{"compound": "ReFe16Al34", "space_group": "I4/m, no. 87", "method": "r²SCAN", "density [g/cm^3]": 5.09, "energy relative to competing phases [meV/atom]": 13, "cohesive energy per atom [eV per atom]": 4.26, "electronic density of states at the Fermi level N(E_F) [per eV per atom]": 0.19}